Simulation summary

p(2×2) asymmetric-dimer phase of clean Si<sub>0.5</sub>Ge<sub>0.5</sub>(100), C atom (bonded to 3 H and N; one of 2 alike) of intact adsorbed HNMe2, θ = 0.82 nm⁻² | r2SCAN on r2SCAN+rVV10 geometries (remark: one random arrangement of the alloy) | net Bader charge of the carbon atom in the ground state 0.26 e | Bader atomic charge q(C) in the core-hole final state, hole charge counted -0.81 e | gain in QTAIM electron population of the adsorbate due to the core hole (exaggerates the charge transfer) 0.20